Compound  Space group  System  Functional  Ionization energy [eV]
ordered Ga₀.₂Al₀.₈N(1 0 0)  I4̄, No. 82  slab thickness = 7.0 Å  r2SCAN  5.89